DFT results

Task: estimate the r²SCAN+rVV10 result for a wurtzite-phase Al0.67Sc0.33N(0001) layer between two platinum (111) contacts held at the same potential (8 cation planes thick, ordered alloy with zigzag chains of the rarer cation, fcc Pt strained to fit the film, abrupt single-domain model, polarized from bottom to top, with one added N atom in the layer of cation plane 6 from the bottom, one per 55 Å², neutral cell, planes counted from the interface that the polarization points away from) (remark: not checked against measurements).
Answer: cation–anion polar displacement along the film normal in cation plane 1 0.45 Å, cation–anion polar displacement along the film normal in cation plane 2 0.53 Å, cation–anion polar displacement along the film normal in cation plane 3 0.52 Å, cation–anion polar displacement along the film normal in cation plane 4 0.51 Å, cation–anion polar displacement along the film normal in cation plane 5 0.51 Å and cation–anion polar displacement along the film normal in cation plane 6 0.64 Å